Calculated properties

PdMg2 (I4/mmm, no. 139), lattice fixed to that of Ti2Pd / r²SCAN (remark: without LO-TO splitting) / highest-frequency Γ mode without LO–TO splitting: 351 1/cm